Simulation summary

Formula	Space group	Case	Method	Remark	Result
monoclinic CaNiO₆Si₂	C2/c	(110) facet, O (out of SiO₂) termination above SiO (out of SiO₂) and O, from the bulk band edges	r2SCAN+U	-	EA 3.3 eV
rhombohedral Li₂NbO₆Ta	R3	-	DFT (r2SCAN)	-	binding energy per atom relative to free atoms (SOC included) 6.27 eV atom⁻¹
monoclinic hafnium oxide	-	La–Nb complex (La(Hf)–Nb(Hf))	hybrid DFT (HSE06)	the host may rearrange around La_Hf(+2)	binding energy E_b for Fermi level at the host's own trapped hole's level (> 0 is attractive) 0.01 eV
stannite CdCu₂GeTe₄	-	Ge vacancy (V(Ge)), Δμ at the growth limit of lowest defect ΔH_f	r2SCAN+rVV10 with HSE06 band edges	further charges may be stable	ΔH_f (E_F = E_VBM + E_g/2) 2.40 eV
cristobalite-type BAsO4	I-4	B vacancy	r2SCAN with HSE06 band edges	further charges may be stable	ε(3-/2-) − E_v 5.01 eV; E_c − ε(3-/2-) 1.85 eV
rhombohedral GaIn₃O₆	R3̄	hole trapped by its own lattice distortion	DFT (r2SCAN)	-	energy gain upon self-trapping 0.37 eV; height of the level above the top of the valence band 1.05 eV; distortion energy E_dist 0.68 eV; activation energy for hopping 0.11 eV
orthorhombic Cd₃MgTe₄	Amm2	antisite Te on the Cd sublattice (Te(Cd)), Wyckoff position 2a (0, 0, 0.5)	r2SCAN+rVV10 with HSE06 band edges	-	ε(+/2+) − E_v 0.25 eV; E_c − ε(+/2+) 1.67 eV; ε(0/+) − E_v 0.55 eV; E_c − ε(0/+) 1.36 eV; ε(-/0) − E_v 1.39 eV; E_c − ε(-/0) 0.53 eV
cubic Ba₂InNbO₆ (barium indium niobate)	Fm3̄m	(111) facet, a half-occupied layer of In termination above BaO₃	DFT (r2SCAN)	-	position of filled surface states above the valence band edge 0.18 eV; empty surface state depth below E_C 2.42 eV; tensile surface stress τ averaged over in-plane directions -1.2 N/m
stannite-type copper manganese tin selenide	-	(110) facet, 0.5 Se (out of Cu₂Se₂) termination above MnSnSe₂, from the bulk band edges	DFT (r2SCAN)	-	ionization potential 5.4 eV
NbCoIrZn	F-43m	(111) surface, ending in half a plane of Co over Zn	DFT (r2SCAN)	-	workfunction 4.2 eV
monoclinic Au₇Ga₄Y₃	C2/m	neutral Y vacancy (V(Y)), Wyckoff position 2a at (0, 0, 0), Y-rich limit	DFT (r2SCAN)	-	formation energy 2.9 eV
rhombohedral BiMg₂MnO₆	R3	(21̄1̄3) facet, Bi termination above 2 O	DFT (r2SCAN)	-	workfunction 3.9 eV